Ag2S3 (space group Fdd2), (100) surface, 15.0 Å film / HSE06 / calculated smallest direct gap 1.869 eV
RaAgPoF (space group P4/nmm), (100) surface, 9.4 Å film / PBEsol / calculated smallest direct gap 0.605 eV
ordered Ga$_{0.6}$Al$_{0.4}$P$_{0.4}$Sb$_{0.6}$(11$\bar{2}$0) (space group R3m), 8.3 Å film / LDA / calculated smallest direct gap 1.171 eV
KCNSe (space group P21/c), (010) surface, 3.7 Å film / PBEsol / calculated smallest direct gap 3.667 eV